When As2 Ca2 Pt1 in C2/m, no. 12 is calculated with LDA (remark: doubtful: it includes the strain energy of another functional's geometry), the heat of formation is -1.04 eV per atom. When Al4 As1 Ga1 In3 Sb7 in Pm, no. 6 is calculated with HSE06, the heat of formation is -0.27 eV per atom. We ran r²SCAN on Co6 Fe5 Ge1 in Immm, no. 71 and found that its heat of formation is -0.23 eV per atom. When a 2D sheet of S1 Se1 W1 in Pmma, no. 51 (1 layer thick) is calculated with rev-vdW-DF2 (remark: doubtful: it includes the strain energy of another functional's geometry), the heat of formation is -0.70 eV per atom.